[r2SCAN] low-density a-InGaZnO₄ (ρ = 5.24 g/cm³), O atom (bonded to 1 In and 2 Ga; 3.11 Å from the defect) (the lower in shift of 2 such) at an O vacancy (charge 0; the missing O was bonded to 2 In and 1 Ga; nearest metals In at 2.4 Å, In at 2.5 Å, Ga at 3.1 Å, Ga at 3.4 Å and In at 3.5 Å) (remark: not checked against measurements; a learned potential made the glass; with the core hole its sign may differ): ΔEB(O 1s, initial state) with respect to the pristine-film O average = -0.22 eV, O 1s binding energy shift in the initial-state approximation, relative to the same atom without the defect = -0.61 eV